According to GGA-PBE, PrP2 [P21/c] (remark: 4f moments left out) has a magnetic moment of 0.00 μB per atom.